Simulation summary

the dissociative attachment process e + GaF₂I → F + GaFI⁻ in the gas phase was studied in CCSD(T)//ωB97X-D3(BJ) (remark: not checked against measurements), where its thermochemical threshold energy at 0 K equals 2.09 eV.
Within B2GP-PLYP-D3(BJ)//ωB97X-D3(BJ), the gas-phase dissociative electron attachment e⁻ + SnH3(tBu) → SnH2(tBu) + H⁻ (remark: not checked against measurements) is found to have a thermochemical threshold energy at 0 K of 2.61 eV.